Ti3Ni4 (R-3), Rh substituting for Ni (14-fold site), 1 in 16 by PBEsol => DOS within ~0.4 eV of E_F 0.849 states/eV per atom
FeB (Pnma) by PBEsol+DMFT => largest local d moment surviving at long times in the paramagnet 0.806 μB, largest instantaneous d-shell magnetic moment 1.846 μB, m*/m_band 2.211
LaScGeO5 (C2/c), S substituting for O (site 1 of 3), 10% S by GW (G0W0 from r2SCAN) => calculated widest gap in the density of states around E_F 4.264 eV, calculated electronic gap between occupied and empty levels 4.264 eV
(001)-oriented Nb3Ru surface (Cmcm), 9.0 Å slab by PET-OMAD-S (machine-learned potential) => E_surf 2.41 J/m²
(10-10)-oriented CoNi3 surface (R-3m), 4.2 Å slab by HSE06 (remark: doubtful: the cells may be in different spin or electronic states, so their differences needn't come from the stated change) => net spin moment 1.16 μB per atom
Zr3Ti3CoSe2 (P-62m) by PBEsol+DMFT => largest local d moment surviving at long times in the paramagnet 0.175 μB, largest instantaneous d-shell magnetic moment 1.634 μB
Co4GaSe8 (F-43m) by r2SCAN+rVV10 => DOS within ~0.4 eV of E_F 0.519 states/eV per atom
(110)-oriented VFeGa surface (I4mm), 10.0 Å slab by r2SCAN+rVV10 => E_surf 2.22 J/m²
Ge3SSeTe (Cm) by HSE06@PBE => calculated widest gap in the density of states around E_F 0.583 eV, calculated electronic gap between occupied and empty levels 0.583 eV
Ag2CuTiS4 (I-42m) by WC (remark: doubtful: the average over energy may be far from the value at the Fermi level itself, and can even change the other way) => DOS within ~0.4 eV of E_F 0.540 states/eV per atom
PtSnTa2Se8 (P3m1), neutral Ta vacancy (site 2 of 2), 36-atom cell by r2SCAN+D3(BJ) => DOS within ~0.4 eV of E_F 0.313 states/eV per atom
CaMg3Al8 (P3m1), Sn dopant on an Al site (site 4 of 4), 1/24 substitution by PBEsol => DOS within ~0.4 eV of E_F 0.433 states/eV per atom